Calculated properties

When Sr₃Zn₄ in Immm is calculated with PBEsol, the formation energy is -0.18 eV per atom. When In₄NP₂As in Cm is calculated with r²SCAN, the formation energy is -0.20 eV per atom. We ran SOGGA on CoCuPt₈ in Cmmm (remark: doubtful: it includes the strain energy of another functional's geometry) and found that its formation energy is -0.01 eV per atom. We ran r²SCAN+SOC on TiW₂Ga in P4/mmm and found that its formation energy is -0.04 eV per atom. We ran PBEsol on SrPtAs₂O₈ in C2/m and found that its formation energy is -1.46 eV per atom. When ordered In₂STe₀.₅Se₁.₅ in P1 is calculated with r²SCAN, the formation energy is -0.65 eV per atom. When MgGaAlS₂Te₂ in P1 is calculated with r²SCAN, the formation energy is -0.92 eV per atom. We ran r²SCAN+rVV10 on Al₃BP₄ in R3m and found that its formation energy is -0.46 eV per atom. When Pt₃GeSi₂ in Cm is calculated with PBEsol (remark: doubtful: it relaxed to a cell whose proportions differ from the given one's by over 8%), the formation energy is -0.43 eV per atom. We ran BEEF-vdW on ordered TiMoS₂.₅Se₁.₅ in P3m1 (remark: doubtful: it includes the strain energy of another functional's geometry) and found that its formation energy is -0.93 eV per atom. When SrLaSi₄ in I4̄m2 is calculated with LDA, the formation energy is -0.59 eV per atom. When ordered Sc₀.₅In₀.₂₅Al₀.₂₅N in P4mm is calculated with PBEsol, the formation energy is -1.24 eV per atom.